Computed values

formula	space group	system	functional	remark	ionization energy [eV]
SrCuS2	Cmcm	(001) surface, 4.5 Å film	r2SCAN meta-GGA	-	5.16
zirconium titanate (100) surface	P$\bar{4}$2$_1$m, tetragonal	7.1 Å film	OFR2	-	7.36
CaBi2O4	R-3m	sheet, 1 layer	r2SCAN+rVV10	-	4.75
cesium dibromoiodide (11$\bar{2}$0) surface	R$\bar{3}$m, rhombohedral	12.8 Å film	r2SCAN+SOC	-	6.00
2H-tungsten telluride	-	two-dimensional crystal, 3 layers	rev-vdW-DF2	-	4.85
Zn$_2$AlNO$_2$ (100) surface	Cmc2$_1$, orthorhombic	14.2 Å film	WC	-	5.62
RbKNaSb (10$\bar{1}$0) surface	P$\bar{3}$m1, trigonal	9.7 Å film	MS1	-	2.36
BaCaAs$_2$ (11$\bar{2}$0) surface	P$\bar{6}$m2, hexagonal	7.1 Å film	HISS+SOC	doubtful: the cells may differ in a second way, such as a distortion that only some of them made, so their differences needn't come from the stated change	2.95
Zr$_2$BiO$_2$ (101) surface	I4/mmm, tetragonal	7.1 Å film	DFT-LDA	-	2.98
lead(IV) oxide (001) surface	C2/m, monoclinic	8.4 Å film	HSE06 hybrid DFT	-	8.50
YFeF$_6$	-	two-dimensional crystal	r2SCAN+rVV10	-	8.76
Sr$_2$BiI (11$\bar{2}$0) surface	R$\bar{3}$m, rhombohedral	9.7 Å film	vdW-DF3-opt1	-	3.85